First-principles data

| Crystal | Case | Method | Remark | Result |
|---|---|---|---|---|
| amorphous InGaZnO4 of low density (5.24 g/cm³) | In atom (bonded to 5 O; 3.05 Å from the defect) at an O vacancy (charge +2; the missing O was bonded to 1 In, 1 Ga and 1 Zn; nearest metals In at 2.3 Å, Zn at 2.4 Å, Ga at 2.8 Å, In at 3.1 Å and Ga at 3.4 Å) | LAK on r2SCAN geometries | such values missed their lab check, which had only other elements; a learned potential made the glass | quadrupole coupling C_Q of ¹¹⁵In 180 MHz |
| amorphous InGaZnO_x (In/Ga/Zn molar ratio 2/1/1) | In atom (bonded to 5 O; 2.70 Å from the defect) at interstitial H (charge -1; as H on metal; nearest metals Ga at 1.6 Å, Zn at 2.4 Å, In at 2.7 Å, In at 3.3 Å and In at 3.3 Å) | HSE06 on r2SCAN geometries | such values missed their lab check, which had only other elements; a learned potential made the glass; usually not the lowest form at this charge | quadrupole coupling C_Q of ¹¹⁵In -258 MHz |
| amorphous InGaZnO_x (In/Ga/Zn molar ratio 3/1/2) | In atom (bonded to 6 O; to 5 O without the defect; 2.95 Å from the defect) at interstitial H (charge +1; as a hydroxyl; nearest metals Zn at 2.4 Å, In at 2.5 Å, Ga at 2.6 Å, Ga at 2.9 Å and In at 2.9 Å) | HSE06 on r2SCAN geometries | such values missed their lab check, which had only other elements; a learned potential made the glass; includes a lasting rearrangement of the glass | quadrupole coupling C_Q of ¹¹⁵In -363 MHz |
| amorphous InGaZnO_x (In/Ga/Zn molar ratio 5/1/6) | In atom (bonded to 6 O at 2.09 to 2.44 Å), quenched sample no. 2, free of defects | LAK on r2SCAN geometries | such values missed their lab check, which had only other elements; a learned potential made the glass; the sign means little, as η is near 1 | quadrupole coupling C_Q of ¹¹⁵In 220 MHz |
| a-In-Ga-O (cation ratio In:Ga = 1:1) | In atom (bonded to 5 O; 3.47 Å from the defect) at an O vacancy (charge 0; the missing O was bonded to 1 In and 3 Ga; nearest metals In at 1.5 Å, Ga at 1.6 Å, Ga at 2.7 Å, Ga at 2.7 Å and Ga at 3.1 Å) | HSE06 on r2SCAN geometries | such values missed their lab check, which had only other elements; a learned potential made the glass; includes a lasting rearrangement of the glass | quadrupole coupling C_Q of ¹¹⁵In -386 MHz |
| a-In-Ga-O (cation ratio In:Ga = 2:1) | In atom (bonded to 5 O at 2.08 to 2.27 Å), quenched sample no. 1, free of defects | r2SCAN meta-GGA | such values missed their lab check, which had only other elements; a learned potential made the glass | quadrupole coupling C_Q of ¹¹⁵In 196 MHz; field-gradient asymmetry η 0.72 |
| amorphous InGaZnO_x (In/Ga/Zn molar ratio 4/1/1) | In atom (bonded to 6 O and 1 H; to 6 O without the defect; 2.16 Å from the defect) at interstitial H (charge -1; as H on metal; nearest metals In at 1.9 Å, In at 2.2 Å, In at 2.5 Å, In at 2.6 Å and Zn at 3.2 Å) | LAK on r2SCAN geometries | such values missed their lab check, which had only other elements; a learned potential made the glass; usually not the lowest form at this charge; includes a lasting rearrangement of the glass | quadrupole coupling C_Q of ¹¹⁵In -159 MHz |
| amorphous In2O3 | In atom (bonded to 5 O and 1 H; to 6 O without the defect; 2.20 Å from the defect) at an O vacancy holding one H (charge +1; as H on metal; the missing O was bonded to 3 In; nearest metals In at 2.1 Å, In at 2.3 Å, In at 3.1 Å, In at 3.7 Å and In at 3.9 Å) | LAK on r2SCAN geometries | such values missed their lab check, which had only other elements; a learned potential made the glass; includes a lasting rearrangement of the glass; the sign means little, as η is near 1 | quadrupole coupling C_Q of ¹¹⁵In -164 MHz |
| amorphous InGaZnO_x (In/Ga/Zn molar ratio 10/1/1) | In atom (bonded to 5 O and 1 H; to 5 O without the defect; 2.12 Å from the defect) at interstitial H (charge -1; as H on metal; nearest metals In at 1.8 Å, In at 2.1 Å, In at 2.8 Å, In at 2.8 Å and In at 2.8 Å) | LAK on r2SCAN geometries | such values missed their lab check, which had only other elements; a learned potential made the glass; usually not the lowest form at this charge; the sign means little, as η is near 1 | quadrupole coupling C_Q of ¹¹⁵In -175 MHz |
| a-In-Zn-O (cation ratio In:Zn = 5:1) | In atom (bonded to 5 O at 2.04 to 2.56 Å), quenched sample no. 1, free of defects | LAK on r2SCAN geometries | such values missed their lab check, which had only other elements; a learned potential made the glass | quadrupole coupling C_Q of ¹¹⁵In 339 MHz |
| amorphous InGaZnO_x (In/Ga/Zn molar ratio 2/1/3) | In atom (bonded to 6 O; 3.93 Å from the defect) at an O vacancy holding one H (charge -1; as H on metal; the missing O was bonded to 1 In, 1 Ga and 2 Zn; nearest metals In at 1.9 Å, Ga at 1.9 Å, Zn at 2.4 Å, Zn at 2.4 Å and Zn at 3.4 Å) | r2SCAN meta-GGA | such values missed their lab check, which had only other elements; a learned potential made the glass; it may ionize in a larger cell; metals trap two of the electrons, and in HSE06 such forms are almost never as stable as charge +1 | quadrupole coupling C_Q of ¹¹⁵In 274 MHz; field-gradient asymmetry η 0.50 |
| a-In-Zn-O (cation ratio In:Zn = 1:2) | In atom (bonded to 5 O; to 6 O without the defect; 2.84 Å from the defect) at an O vacancy (charge +2; the missing O was bonded to 4 In; nearest metals In at 2.1 Å, In at 2.2 Å, In at 2.4 Å, In at 2.8 Å and Zn at 3.0 Å) | HSE06 on r2SCAN geometries | such values missed their lab check, which had only other elements; a learned potential made the glass; includes a lasting rearrangement of the glass | quadrupole coupling C_Q of ¹¹⁵In 181 MHz |
| a-In-Ga-O (cation ratio In:Ga = 3:1) | In atom (bonded to 6 O at 2.08 to 2.34 Å) (the lower in coupling of 2 such), quenched sample no. 4, free of defects | r2SCAN meta-GGA | such values missed their lab check, which had only other elements; a learned potential made the glass | quadrupole coupling C_Q of ¹¹⁵In -169 MHz; field-gradient asymmetry η 0.71 |
| amorphous In-Zn oxide (In:Zn = 1:5) | In atom (bonded to 5 O at 2.09 to 2.26 Å), defect-free, quenched sample 2 | r2SCAN with semicore states | such values missed their lab check, which had only other elements; a learned potential made the glass; the sign means little, as η is near 1 | quadrupole coupling C_Q of ¹¹⁵In 188 MHz |
| amorphous InGaZnO_x (In/Ga/Zn molar ratio 1/4/1) | In atom (with a share of the trapped electrons; neighbours O at 2.18, 2.19, 2.23 and 2.34 Å; nearest metal Ga at 2.60 Å; 2.74 Å from the defect) at interstitial H (charge -1; as a hydroxyl; nearest metals Ga at 2.4 Å, Ga at 2.4 Å, Ga at 2.5 Å, In at 2.7 Å and In at 2.9 Å) | LAK on r2SCAN geometries | such values missed their lab check, which had only other elements; a learned potential made the glass; metals trap two of the electrons, and in HSE06 such forms are almost never as stable as charge +1; includes a lasting rearrangement of the glass | quadrupole coupling C_Q of ¹¹⁵In -315 MHz; field-gradient asymmetry η 0.46 |
| amorphous InGaZnO_x (In/Ga/Zn molar ratio 1/3/2) | In atom (bonded to 5 O; to 6 O without the defect; 2.47 Å from the defect) at an O vacancy (charge 0; the missing O was bonded to 1 In, 1 Ga and 1 Zn; nearest metals Zn at 1.5 Å, Ga at 1.6 Å, In at 2.5 Å, Ga at 3.1 Å and Ga at 3.1 Å) | r2SCAN meta-GGA | such values missed their lab check, which had only other elements; a learned potential made the glass | quadrupole coupling C_Q of ¹¹⁵In -180 MHz; field-gradient asymmetry η 0.21 |
| amorphous In-Ga-Zn oxide (In:Ga:Zn = 2:2:1) | In atom (bonded to 6 O; 3.34 Å from the defect) at interstitial H (charge -1; as a hydroxyl; nearest metals Zn at 2.5 Å, In at 2.7 Å, In at 2.8 Å, Ga at 2.9 Å and Zn at 2.9 Å) | r2SCAN meta-GGA | such values missed their lab check, which had only other elements; a learned potential made the glass; it may ionize in a larger cell; metals trap two of the electrons, and in HSE06 such forms are almost never as stable as charge +1; includes a lasting rearrangement of the glass | quadrupole coupling C_Q of ¹¹⁵In 146 MHz; field-gradient asymmetry η 0.54 |
| a-In-Ga-O (cation ratio In:Ga = 1:2) | In atom (bonded to 6 O at 2.12 to 2.28 Å), quenched sample no. 1, free of defects | r2SCAN meta-GGA | such values missed their lab check, which had only other elements; a learned potential made the glass | quadrupole coupling C_Q of ¹¹⁵In 156 MHz; field-gradient asymmetry η 0.50 |
| amorphous InGaZnO_x (In/Ga/Zn molar ratio 4/2/3) | In atom (bonded to 5 O; to 6 O without the defect; 2.13 Å from the defect) at an O vacancy holding one H (charge -1; as H on metal; the missing O was bonded to 1 In, 1 Ga and 2 Zn; nearest metals In at 1.4 Å, In at 2.1 Å, In at 2.1 Å, Zn at 3.0 Å and Ga at 3.4 Å) | HSE06 on r2SCAN geometries | such values missed their lab check, which had only other elements; a learned potential made the glass; metals trap two of the electrons, and in HSE06 such forms are almost never as stable as charge +1; the sign means little, as η is near 1 | quadrupole coupling C_Q of ¹¹⁵In 267 MHz |
| amorphous InGaZnO_x (In/Ga/Zn molar ratio 3/2/1) | In atom (bonded to 5 O at 2.06 to 2.30 Å), quenched sample no. 1, free of defects | r2SCAN meta-GGA | such values missed their lab check, which had only other elements; a learned potential made the glass | quadrupole coupling C_Q of ¹¹⁵In -153 MHz; field-gradient asymmetry η 0.82 |
| amorphous InGaZnO_x (In/Ga/Zn molar ratio 1/1/4) | In atom (bonded to 5 O; 3.74 Å from the defect) at an O vacancy (charge +2; the missing O was bonded to 1 In, 1 Ga and 1 Zn; nearest metals In at 2.3 Å, Zn at 2.5 Å, Ga at 2.7 Å, In at 3.4 Å and In at 3.5 Å) | LAK on r2SCAN geometries | such values missed their lab check, which had only other elements; a learned potential made the glass | quadrupole coupling C_Q of ¹¹⁵In -146 MHz |
| amorphous InGaZnO_x (In/Ga/Zn molar ratio 1/2/1) | In atom (bonded to 5 O; to 6 O without the defect; 2.87 Å from the defect) at an O vacancy (charge +2; the missing O was bonded to 1 In, 1 Ga and 1 Zn; nearest metals Zn at 2.1 Å, Ga at 2.7 Å, In at 2.9 Å, Zn at 3.4 Å and Ga at 3.5 Å) | LAK on r2SCAN geometries | such values missed their lab check, which had only other elements; a learned potential made the glass; includes a lasting rearrangement of the glass | quadrupole coupling C_Q of ¹¹⁵In 357 MHz |
| a-In-Zn-O (cation ratio In:Zn = 1:1) | In atom (bonded to 6 O; 3.73 Å from the defect) at an O vacancy holding one H (charge +1; as H on metal; the missing O was bonded to 4 In; nearest metals In at 2.1 Å, In at 2.1 Å, In at 2.4 Å, In at 2.5 Å and In at 3.6 Å) | LAK on r2SCAN geometries | such values missed their lab check, which had only other elements; a learned potential made the glass | quadrupole coupling C_Q of ¹¹⁵In 157 MHz |
| a-In-Ga-O (cation ratio In:Ga = 1:5) | In atom (bonded to 5 O and 1 H; to 6 O without the defect; 2.01 Å from the defect) at an O vacancy holding two H (charge 0; as two H on metals; the missing O was bonded to 1 In and 3 Ga; nearest metals Ga at 2.1 Å, Ga at 2.1 Å, In at 2.3 Å, Ga at 2.8 Å and In at 3.5 Å) | r2SCAN meta-GGA | such values missed their lab check, which had only other elements; a learned potential made the glass | quadrupole coupling C_Q of ¹¹⁵In -139 MHz; field-gradient asymmetry η 0.78 |